- Cr4ZnC2P (P-6m2): PBEsol bulk modulus B 212 GPa